Calculated properties

1. aqueous conversion of [V(NH2OH)(H2O)5]³⁺ (octahedral, triplet, ligand bound by 1 O on N, protonated at amine N) to [V(NH2OH)(H2O)6]³⁺ (capped trigonal prismatic, triplet, ligand bound by 1 O on N, protonated at amine N), balanced by liquid water; ligand, in any protonation state: hydroxylamine: PBE0-D3(BJ)/SMD//B3LYP-D4 with no outer waters (remark: not checked against measurements) standard Gibbs energy change at 25 °C 42.4 kJ/mol
2. aqueous conversion of [Ta(C2H2O3)(OH)4]⁻ (distorted octahedral, singlet, ligand bound by 1 alcohol O and 1 carboxyl O) to [TaO(C2H2O3)(OH)2]⁻ (square pyramidal, singlet, ligand bound by 1 alcohol O and 1 carboxyl O), balanced by liquid water; ligand, in any protonation state: glycolate: PBE0-D3(BJ)/SMD//B3LYP-D4 with no outer waters (remark: not checked against measurements) standard Gibbs energy change at 25 °C 3.3 kJ/mol
3. aqueous conversion of [Zr(H3SiO4)(OH)2(H2O)3]⁺ (distorted octahedral, singlet, ligand bound by 1 O, protonated at O ×3) to [Zr(H3SiO4)(OH)2(H2O)5]⁺ (dodecahedral, singlet, ligand bound by 1 O, protonated at O ×3), balanced by liquid water; ligand, in any protonation state: silicate: r2SCAN-D4/SMD//B3LYP-D4 with no outer waters (remark: not checked against measurements) standard Gibbs energy change at 25 °C 36.7 kJ/mol
4. the aqueous conversion of [In(C4H4O6)(OH)(H2O)4] (octahedral, singlet, ligand bound by 1 carboxyl O, protonated at alcohol O ×2) to [In(C4H4O6)(OH)(H2O)2] (octahedral, singlet, ligand bound by 1 alcohol OH and 2 carboxyl O, protonated at alcohol O and coordinated alcohol O), balanced by liquid water; ligand, in any protonation state: L-tartrate: LC-ωPBE-D3(BJ)/SMD//B3LYP-D4 with no outer waters (remark: not checked against measurements) standard Gibbs energy change at 25 °C -14.4 kJ/mol
5. aqueous conversion of [MoO(HPO4)(H2O)4] (distorted octahedral, singlet, ligand bound by 1 phosphoryl O, protonated at phosphoryl O) to [Mo(HPO4)(OH)2(H2O)3] (octahedral, triplet, ligand bound by 1 phosphoryl O, protonated at phosphoryl O), balanced by liquid water; ligand, in any protonation state: phosphate: r2SCAN-D4/SMD//B3LYP-D4 with no outer waters (remark: not checked against measurements) standard Gibbs energy change at 25 °C -37.3 kJ/mol
6. the aqueous conversion of [WF4(OH)(H2O)]⁻ (octahedral, triplet) to [WF4(OH)(H2O)]⁻ (octahedral, singlet): r2SCAN-D4/SMD//B3LYP-D4 with no outer waters (remark: not checked against measurements) standard Gibbs energy change at 25 °C 91.2 kJ/mol
7. aqueous conversion of [GeF(H2O)2]⁺ (trigonal pyramidal, singlet) to [GeF(H2O)3]⁺ (seesaw, singlet), balanced with H2O(l): ωB97M-V/SMD//B3LYP-D4 with no outer waters (remark: not checked against measurements) standard Gibbs energy change at 25 °C 4.2 kJ/mol
8. the aqueous conversion of [Mn(C2O4)(OH)(H2O)3]⁻ (octahedral, sextet, ligand bound by 2 carboxyl O) to [Mn(C2O4)(OH)(H2O)]⁻ (tetrahedral, sextet, ligand bound by 2 carboxyl O), balanced by liquid water; ligand, in any protonation state: oxalate: LC-ωPBE-D3(BJ)/SMD//B3LYP-D4 with no outer waters (remark: not checked against measurements) standard Gibbs energy change at 25 °C -3.5 kJ/mol